CsKGe2I6 [R3m] by LDA (remark: doubtful: the cell and its end members may not have kept one structure) => formation energy referenced to the R3m phases of CsGeI3 and KGeI3 0.844 meV per atom